DFT results

Calculations on BaCa3Sb2O in I4mm with r2SCAN yield an E_form of -1.87 eV/atom. Calculations on ScTiGe4 in Amm2 with r2SCAN yield an E_form of -0.50 eV/atom.